Crystal  System  Method  Remark  C_Q(¹⁷O) [MHz]  EFG tensor asymmetry
low-density amorphous structure of InGaZnO4 at 4.75 grams per cubic centimetre  O atom (bonded to 2 In and 1 Ga; 2.77 Å from the defect) at an O vacancy holding two H (charge 0; as two H on metals; the missing O was bonded to 1 In, 1 Ga and 1 Zn; nearest metals Ga at 2.0 Å, Zn at 2.2 Å, In at 2.2 Å, Ga at 3.0 Å and Zn at 3.7 Å)  DFT-r2SCAN  such values missed their lab check; a learned potential made the glass  4.45  0.26